Simulation summary

We ran DFT-r2SCAN on an In atom (bonded to 5 O; 3.06 Å from the defect) at an O vacancy (charge +2; the missing O was bonded to 4 In; nearest metals In at 2.3 Å, In at 2.5 Å, In at 2.5 Å, In at 3.1 Å and In at 3.6 Å) in amorphous phase of In-Ga-Zn-O with 10:1:1 cation stoichiometry (remark: not checked against measurements; a learned potential made the glass; without the cell's charged background, about 0.2 eV higher per unit of positive charge; with the core hole its sign may differ) and found that its initial-state In 1s binding-energy shift (relative to its element's mean in the defect-free film) is 0.33 eV and its initial-state In 1s binding-energy shift (relative to the same atom without the defect) is 0.45 eV. We ran DFT-r2SCAN on an In atom (bonded to 6 O; 3.87 Å from the defect) at an O vacancy holding two H (charge +2; as one H on metal and a hydroxyl; the missing O was bonded to 1 In and 2 Ga; nearest metals Ga at 2.0 Å, Ga at 2.1 Å, In at 2.4 Å, In at 3.0 Å and Ga at 3.7 Å) in amorphous indium gallium oxide with an atomic In:Ga ratio of 2:1 (remark: not checked against measurements; a learned potential made the glass; without the cell's charged background, about 0.2 eV higher per unit of positive charge; with the core hole its sign may differ) and found that its initial-state In 1s binding-energy shift (relative to its element's mean in the defect-free film) is 0.00 eV and its initial-state In 1s binding-energy shift (relative to the same atom without the defect) is 0.11 eV. We ran DFT-r2SCAN on an In atom (bonded to 6 O; 3.42 Å from the defect) at an O vacancy holding two H (charge 0; as two H on metals; the missing O was bonded to 3 In and 1 Ga; nearest metals Ga at 2.1 Å, In at 2.2 Å, In at 2.2 Å, In at 2.3 Å and In at 3.6 Å) in amorphous indium gallium oxide with an atomic In:Ga ratio of 3:1 (remark: not checked against measurements; a learned potential made the glass; with the core hole its sign may differ) and found that its initial-state In 1s binding-energy shift (relative to its element's mean in the defect-free film) is 0.10 eV and its initial-state In 1s binding-energy shift (relative to the same atom without the defect) is 0.07 eV. When an In atom (with a share of the trapped electrons; neighbours O at 2.12, 2.15, 2.28 and 2.56 Å; nearest metal In at 2.97 Å; 4.5 Å from the defect) at interstitial H (charge -1; as a hydroxyl; nearest metals Zn at 2.5 Å, Zn at 2.6 Å, In at 2.7 Å, In at 2.8 Å and In at 2.9 Å) in amorphous In-Zn oxide (In:Zn = 2:1) is calculated with DFT-r2SCAN (remark: not checked against measurements; a learned potential made the glass; metals trap two of the electrons, and in HSE06 such forms are almost never as stable as charge +1; includes a lasting rearrangement of the glass; without the cell's charged background, about 0.2 eV higher per unit of positive charge; with the core hole its sign may differ), the initial-state In 1s binding-energy shift (relative to its element's mean in the defect-free film) is 0.67 eV and the initial-state In 1s binding-energy shift (relative to the same atom without the defect) is 0.23 eV. When an In atom (bonded to 4 O and 1 H; to 6 O without the defect; 2.05 Å from the defect) at an O vacancy holding one H (charge -1; as H on metal; the missing O was bonded to 4 In; nearest metals In at 1.5 Å, In at 2.1 Å, In at 2.2 Å, In at 2.5 Å and Zn at 3.7 Å) in amorphous phase of In-Ga-Zn-O with 5:1:6 cation stoichiometry is calculated with DFT-r2SCAN (remark: not checked against measurements; a learned potential made the glass; it may ionize in a larger cell; metals trap two of the electrons, and in HSE06 such forms are almost never as stable as charge +1; without the cell's charged background, about 0.2 eV higher per unit of positive charge; with the core hole its sign may differ), the initial-state In 1s binding-energy shift (relative to its element's mean in the defect-free film) is 0.64 eV and the initial-state In 1s binding-energy shift (relative to the same atom without the defect) is 0.19 eV. We ran DFT-r2SCAN on an In atom (bonded to 5 O; 3.83 Å from the defect) at an O vacancy (charge +2; the missing O was bonded to 4 In; nearest metals In at 2.1 Å, In at 2.4 Å, In at 2.6 Å, In at 3.1 Å and In at 3.1 Å) in amorphous In-Zn oxide (In:Zn = 5:1) (remark: not checked against measurements; a learned potential made the glass; without the cell's charged background, about 0.2 eV higher per unit of positive charge; with the core hole its sign may differ) and found that its initial-state In 1s binding-energy shift (relative to its element's mean in the defect-free film) is 0.28 eV and its initial-state In 1s binding-energy shift (relative to the same atom without the defect) is 0.08 eV. We ran DFT-r2SCAN on an In atom (with a share of the trapped electrons; neighbours O at 2.05, 2.10 and 2.13 Å; nearest metal In at 2.75 Å; 1.56 Å from the defect) at an O vacancy with one H 2.5 Å away (charge -1; as H on metal; the missing O was bonded to 3 In; the metals nearest to the vacant site are In at 1.6 Å, In at 1.9 Å, In at 2.2 Å, Ga at 3.2 Å and In at 3.5 Å) in amorphous indium gallium oxide with an atomic In:Ga ratio of 1:1 (remark: not checked against measurements; a learned potential made the glass; metals trap two of the electrons, and in HSE06 such forms are almost never as stable as charge +1; without the cell's charged background, about 0.2 eV higher per unit of positive charge; with the core hole its sign may differ) and found that its initial-state In 1s binding-energy shift (relative to its element's mean in the defect-free film) is -0.03 eV and its initial-state In 1s binding-energy shift (relative to the same atom without the defect) is 0.31 eV. When an In atom (bonded to 4 O; to 5 O without the defect; 3.70 Å from the defect) at an O vacancy with two H 4.0 and 5.8 Å away (charge +2; as one H on metal and a hydroxyl; the missing O was bonded to 3 Ga; the metals nearest to the vacant site are Ga at 2.1 Å, Ga at 2.2 Å, Ga at 2.6 Å, Ga at 2.8 Å and Ga at 3.0 Å) in amorphous indium gallium oxide with an atomic In:Ga ratio of 1:5 is calculated with DFT-r2SCAN (remark: not checked against measurements; a learned potential made the glass; includes a lasting rearrangement of the glass; without the cell's charged background, about 0.2 eV higher per unit of positive charge; with the core hole its sign may differ), the initial-state In 1s binding-energy shift (relative to its element's mean in the defect-free film) is 0.59 eV and the initial-state In 1s binding-energy shift (relative to the same atom without the defect) is 0.08 eV. When an In atom (bonded to 5 O; 2.69 Å from the defect) at interstitial H (charge -1; as a hydroxyl; nearest metals In at 2.6 Å, Zn at 2.6 Å, In at 2.7 Å, Ga at 2.8 Å and Ga at 3.0 Å) in amorphous phase of In-Ga-Zn-O with 3:2:1 cation stoichiometry is calculated with DFT-r2SCAN (remark: not checked against measurements; a learned potential made the glass; it may ionize in a larger cell; metals trap two of the electrons, and in HSE06 such forms are almost never as stable as charge +1; without the cell's charged background, about 0.2 eV higher per unit of positive charge; with the core hole its sign may differ), the initial-state In 1s binding-energy shift (relative to its element's mean in the defect-free film) is 0.00 eV and the initial-state In 1s binding-energy shift (relative to the same atom without the defect) is 0.17 eV. We ran DFT-r2SCAN on an In atom (with a share of the trapped electrons; neighbours O at 2.08, 2.09, 2.15 and 2.47 Å; nearest metal In at 2.82 Å; 4.18 Å from the defect) at interstitial H (charge -1; as a hydroxyl; nearest metals In at 2.5 Å, In at 2.6 Å, In at 2.8 Å, In at 2.9 Å and In at 3.3 Å) in am-In2O3 (remark: not checked against measurements; a learned potential made the glass; it may ionize in a larger cell; metals trap two of the electrons, and in HSE06 such forms are almost never as stable as charge +1; without the cell's charged background, about 0.2 eV higher per unit of positive charge; with the core hole its sign may differ) and found that its initial-state In 1s binding-energy shift (relative to its element's mean in the defect-free film) is 0.44 eV and its initial-state In 1s binding-energy shift (relative to the same atom without the defect) is -0.12 eV. When an In atom (bonded to 6 O; 3.80 Å from the defect) at interstitial H (charge -1; as H on metal; nearest metals Zn at 1.6 Å, In at 1.9 Å, Zn at 2.2 Å, In at 3.2 Å and In at 3.2 Å) in amorphous indium zinc oxide with an atomic In:Zn ratio of 1:1 is calculated with DFT-r2SCAN (remark: not checked against measurements; a learned potential made the glass; usually not the lowest form at this charge; without the cell's charged background, about 0.2 eV higher per unit of positive charge; with the core hole its sign may differ), the initial-state In 1s binding-energy shift (relative to its element's mean in the defect-free film) is -0.22 eV and the initial-state In 1s binding-energy shift (relative to the same atom without the defect) is -0.05 eV. When an In atom (neighbours O at 2.10, 2.14, 2.17, 2.19, 2.35 and 2.43 Å; nearest metal Ga at 2.87 Å; 2.62 Å from the defect) at interstitial H (charge +1; as a hydroxyl; nearest metals Zn at 2.3 Å, In at 2.6 Å, In at 2.6 Å, In at 2.6 Å and In at 3.0 Å) in amorphous phase of In-Ga-Zn-O with 3:1:1 cation stoichiometry is calculated with DFT-r2SCAN (remark: not checked against measurements; a learned potential made the glass; the structure isn't a minimum in HSE06; includes a lasting rearrangement of the glass; without the cell's charged background, about 0.2 eV higher per unit of positive charge; with the core hole its sign may differ), the initial-state In 1s binding-energy shift (relative to its element's mean in the defect-free film) is 0.70 eV and the initial-state In 1s binding-energy shift (relative to the same atom without the defect) is 0.59 eV. We ran DFT-r2SCAN on an In atom (with a share of the trapped electrons; neighbours O at 2.16, 2.19 and 2.40 Å; H at 2.00 Å; nearest metal In at 2.84 Å; 1.63 Å from the defect) at an O vacancy holding one H (charge -1; as H on metal; the missing O was bonded to 3 In and 1 Zn; nearest metals In at 1.6 Å, In at 2.0 Å, Zn at 2.3 Å, In at 2.7 Å and In at 3.6 Å) in amorphous indium zinc oxide with an atomic In:Zn ratio of 1:3 (remark: not checked against measurements; a learned potential made the glass; it may ionize in a larger cell; metals trap two of the electrons, and in HSE06 such forms are almost never as stable as charge +1; without the cell's charged background, about 0.2 eV higher per unit of positive charge; with the core hole its sign may differ) and found that its initial-state In 1s binding-energy shift (relative to its element's mean in the defect-free film) is 0.18 eV and its initial-state In 1s binding-energy shift (relative to the same atom without the defect) is 0.20 eV. We ran DFT-r2SCAN on an In atom (bonded to 5 O; 3.91 Å from the defect) at interstitial H (charge -1; as H on metal; nearest metals Zn at 1.8 Å, Zn at 1.8 Å, Zn at 2.5 Å, Zn at 2.7 Å and In at 3.0 Å) in amorphous phase of In-Ga-Zn-O with 1:1:2 cation stoichiometry (remark: not checked against measurements; a learned potential made the glass; usually not the lowest form at this charge; without the cell's charged background, about 0.2 eV higher per unit of positive charge; with the core hole its sign may differ) and found that its initial-state In 1s binding-energy shift (relative to its element's mean in the defect-free film) is -0.06 eV and its initial-state In 1s binding-energy shift (relative to the same atom without the defect) is 0.03 eV. We ran DFT-r2SCAN on an In atom (bonded to 6 O; 3.91 Å from the defect) at interstitial H (charge -1; as a hydroxyl; nearest metals Ga at 2.4 Å, Ga at 2.5 Å, Ga at 2.5 Å, In at 2.9 Å and Ga at 3.2 Å) in amorphous indium gallium oxide with an atomic In:Ga ratio of 1:2 (remark: not checked against measurements; a learned potential made the glass; metals trap two of the electrons, and in HSE06 such forms are almost never as stable as charge +1; without the cell's charged background, about 0.2 eV higher per unit of positive charge; with the core hole its sign may differ) and found that its initial-state In 1s binding-energy shift (relative to its element's mean in the defect-free film) is -0.47 eV and its initial-state In 1s binding-energy shift (relative to the same atom without the defect) is -0.15 eV. We ran DFT-r2SCAN on an In atom (neighbours O at 2.04, 2.12, 2.15, 2.17 and 2.19 Å; nearest metal Ga at 3.06 Å) in amorphous phase of In-Ga-Zn-O with 1:2:1 cation stoichiometry (no defects, quench #8) (remark: not checked against measurements; a learned potential made the glass) and found that its initial-state In 1s binding-energy shift (relative to its element's mean in the defect-free film) is 0.38 eV. We ran DFT-r2SCAN on an In atom (bonded to 5 O; to 6 O without the defect; 2.61 Å from the defect) at an O vacancy (charge 0; the missing O was bonded to 2 In and 2 Zn; nearest metals Zn at 2.1 Å, Zn at 2.2 Å, In at 2.3 Å, In at 2.6 Å and Zn at 3.3 Å) in amorphous indium zinc oxide with an atomic In:Zn ratio of 1:2 (remark: not checked against measurements; a learned potential made the glass; with the core hole its sign may differ) and found that its initial-state In 1s binding-energy shift (relative to its element's mean in the defect-free film) is 0.00 eV and its initial-state In 1s binding-energy shift (relative to the same atom without the defect) is 0.33 eV. We ran DFT-r2SCAN on an In atom (bonded to 5 O; to 4 O without the defect; 3.86 Å from the defect) at an O vacancy (charge 0; the missing O was bonded to 4 In; nearest metals In at 1.8 Å, In at 2.0 Å, In at 2.4 Å, In at 2.7 Å and In at 3.6 Å) in amorphous In-Ga-Zn oxide (In:Ga:Zn = 4:1:1) (remark: not checked against measurements; a learned potential made the glass; it may ionize in a larger cell; with the core hole its sign may differ) and found that its initial-state In 1s binding-energy shift (relative to its element's mean in the defect-free film) is -0.19 eV and its initial-state In 1s binding-energy shift (relative to the same atom without the defect) is -0.14 eV. We ran DFT-r2SCAN on an In atom (bonded to 5 O and 1 H; to 5 O without the defect; 1.88 Å from the defect) at interstitial H (charge -1; as H on metal; nearest metals Zn at 1.6 Å, In at 1.9 Å, Zn at 2.2 Å, Zn at 3.1 Å and In at 3.2 Å) in amorphous indium zinc oxide with an atomic In:Zn ratio of 1:5 (remark: not checked against measurements; a learned potential made the glass; usually not the lowest form at this charge; includes a lasting rearrangement of the glass; without the cell's charged background, about 0.2 eV higher per unit of positive charge; with the core hole its sign may differ) and found that its initial-state In 1s binding-energy shift (relative to its element's mean in the defect-free film) is -0.03 eV and its initial-state In 1s binding-energy shift (relative to the same atom without the defect) is -0.10 eV. We ran DFT-r2SCAN on an In atom (bonded to 5 O; 3.08 Å from the defect) (the lower in shift of 2 such) at an O vacancy with one H 3.6 Å away (charge -1; as H on metal; the missing O was bonded to 1 In, 2 Ga and 1 Zn; the metals nearest to the vacant site are Ga at 1.3 Å, In at 1.7 Å, Zn at 2.7 Å, Ga at 3.1 Å and Zn at 3.3 Å) in amorphous phase of In-Ga-Zn-O with 2:1:3 cation stoichiometry (remark: not checked against measurements; a learned potential made the glass; metals trap two of the electrons, and in HSE06 such forms are almost never as stable as charge +1; without the cell's charged background, about 0.2 eV higher per unit of positive charge; with the core hole its sign may differ) and found that its initial-state In 1s binding-energy shift (relative to its element's mean in the defect-free film) is -0.04 eV and its initial-state In 1s binding-energy shift (relative to the same atom without the defect) is -0.20 eV. We ran DFT-r2SCAN on an In atom (bonded to 5 O; 3.38 Å from the defect) at interstitial H (charge +1; as a hydroxyl; nearest metals Zn at 2.5 Å, In at 2.7 Å, Zn at 2.7 Å, In at 2.8 Å and Ga at 3.1 Å) in amorphous In-Ga-Zn oxide (In:Ga:Zn = 2:3:1) (remark: not checked against measurements; a learned potential made the glass; includes a lasting rearrangement of the glass; without the cell's charged background, about 0.2 eV higher per unit of positive charge; with the core hole its sign may differ) and found that its initial-state In 1s binding-energy shift (relative to its element's mean in the defect-free film) is -0.13 eV and its initial-state In 1s binding-energy shift (relative to the same atom without the defect) is 0.06 eV. When an In atom (bonded to 6 O; 3.93 Å from the defect) at an O vacancy (charge +2; the missing O was bonded to 2 Ga and 2 Zn; nearest metals Ga at 2.1 Å, Zn at 2.2 Å, Zn at 2.3 Å, Ga at 2.4 Å and In at 3.4 Å) in amorphous InGaZnO4 quenched at 3 K/ps is calculated with DFT-r2SCAN (remark: not checked against measurements; a learned potential made the glass; without the cell's charged background, about 0.2 eV higher per unit of positive charge; with the core hole its sign may differ), the initial-state In 1s binding-energy shift (relative to its element's mean in the defect-free film) is 0.07 eV and the initial-state In 1s binding-energy shift (relative to the same atom without the defect) is 0.46 eV. We ran DFT-r2SCAN on an In atom (bonded to 6 O; 3.69 Å from the defect) at an O vacancy holding one H (charge +1; as H on metal; the missing O was bonded to 1 In, 2 Ga and 1 Zn; nearest metals Ga at 1.8 Å, Zn at 2.1 Å, Ga at 2.3 Å, In at 2.4 Å and Ga at 3.5 Å) in amorphous phase of In-Ga-Zn-O with 1:4:1 cation stoichiometry (remark: not checked against measurements; a learned potential made the glass; without the cell's charged background, about 0.2 eV higher per unit of positive charge; with the core hole its sign may differ) and found that its initial-state In 1s binding-energy shift (relative to its element's mean in the defect-free film) is 0.18 eV and its initial-state In 1s binding-energy shift (relative to the same atom without the defect) is 0.11 eV. We ran DFT-r2SCAN on an In atom (neighbours O at 2.12, 2.14, 2.15, 2.26 and 2.29 Å; H at 1.87 Å; nearest metal Zn at 2.86 Å; 1.87 Å from the defect) at an O vacancy holding one H (charge -1; as H on metal; the missing O was bonded to 3 In and 1 Zn; nearest metals In at 1.8 Å, In at 2.1 Å, Zn at 2.2 Å, In at 2.3 Å and Ga at 3.2 Å) in amorphous phase of In-Ga-Zn-O with 2:1:1 cation stoichiometry (remark: not checked against measurements; a learned potential made the glass; it may ionize in a larger cell; metals trap two of the electrons, and in HSE06 such forms are almost never as stable as charge +1; without the cell's charged background, about 0.2 eV higher per unit of positive charge; with the core hole its sign may differ) and found that its initial-state In 1s binding-energy shift (relative to its element's mean in the defect-free film) is -0.40 eV and its initial-state In 1s binding-energy shift (relative to the same atom without the defect) is -0.03 eV. We ran DFT-r2SCAN on an In atom (bonded to 5 O; to 6 O without the defect; 3.82 Å from the defect) at an O vacancy holding two H (charge 0; as two H on metals; the missing O was bonded to 1 Ga and 3 Zn; nearest metals Zn at 1.7 Å, Zn at 2.0 Å, Ga at 2.3 Å, Zn at 2.9 Å and Ga at 3.2 Å) in amorphous phase of In-Ga-Zn-O with 1:3:2 cation stoichiometry (remark: not checked against measurements; a learned potential made the glass; with the core hole its sign may differ) and found that its initial-state In 1s binding-energy shift (relative to its element's mean in the defect-free film) is -0.12 eV and its initial-state In 1s binding-energy shift (relative to the same atom without the defect) is 0.04 eV. When an In atom (bonded to 6 O; 3.84 Å from the defect) at an O vacancy (charge 0; the missing O was bonded to 3 In and 1 Zn; nearest metals Zn at 1.7 Å, In at 2.0 Å, In at 2.2 Å, In at 2.8 Å and Zn at 3.0 Å) in amorphous phase of In-Ga-Zn-O with 5:1:3 cation stoichiometry is calculated with DFT-r2SCAN (remark: not checked against measurements; a learned potential made the glass; it may ionize in a larger cell; with the core hole its sign may differ), the initial-state In 1s binding-energy shift (relative to its element's mean in the defect-free film) is -0.11 eV and the initial-state In 1s binding-energy shift (relative to the same atom without the defect) is -0.07 eV. We ran DFT-r2SCAN on an In atom (with a share of the trapped electrons; neighbours O at 2.07, 2.12, 2.27 and 2.43 Å; nearest metal Zn at 2.56 Å; 2.67 Å from the defect) at interstitial H (charge -1; as a hydroxyl; nearest metals Zn at 2.4 Å, Zn at 2.5 Å, In at 2.7 Å, In at 2.9 Å and In at 3.0 Å) in amorphous phase of In-Ga-Zn-O with 2:1:2 cation stoichiometry (remark: not checked against measurements; a learned potential made the glass; it may ionize in a larger cell; metals trap two of the electrons, and in HSE06 such forms are almost never as stable as charge +1; includes a lasting rearrangement of the glass; without the cell's charged background, about 0.2 eV higher per unit of positive charge; with the core hole its sign may differ) and found that its initial-state In 1s binding-energy shift (relative to its element's mean in the defect-free film) is -0.22 eV and its initial-state In 1s binding-energy shift (relative to the same atom without the defect) is 0.13 eV. When an In atom (neighbours O at 2.05, 2.16, 2.23 and 2.23 Å; H at 1.87 Å; nearest metal Zn at 3.13 Å; 1.87 Å from the defect) at an O vacancy with one H 3.6 Å away (charge -1; as H on metal; the missing O was bonded to 3 In and 1 Ga; the metals nearest to the vacant site are Zn at 1.5 Å, Ga at 1.6 Å, In at 2.5 Å, Zn at 2.8 Å and Zn at 3.5 Å) in amorphous phase of In-Ga-Zn-O with 3:1:2 cation stoichiometry is calculated with DFT-r2SCAN (remark: not checked against measurements; a learned potential made the glass; it may ionize in a larger cell; metals trap two of the electrons, and in HSE06 such forms are almost never as stable as charge +1; without the cell's charged background, about 0.2 eV higher per unit of positive charge; with the core hole its sign may differ), the initial-state In 1s binding-energy shift (relative to its element's mean in the defect-free film) is 0.17 eV and the initial-state In 1s binding-energy shift (relative to the same atom without the defect) is -0.16 eV. When an In atom (bonded to 5 O; 3.86 Å from the defect) at interstitial H (charge +1; as a hydroxyl; nearest metals Zn at 2.4 Å, Zn at 2.4 Å, Zn at 2.6 Å, Ga at 2.8 Å and Zn at 2.8 Å) in amorphous In-Ga-Zn oxide (In:Ga:Zn = 1:3:6) is calculated with DFT-r2SCAN (remark: not checked against measurements; a learned potential made the glass; includes a lasting rearrangement of the glass; without the cell's charged background, about 0.2 eV higher per unit of positive charge; with the core hole its sign may differ), the initial-state In 1s binding-energy shift (relative to its element's mean in the defect-free film) is 0.26 eV and the initial-state In 1s binding-energy shift (relative to the same atom without the defect) is 0.18 eV.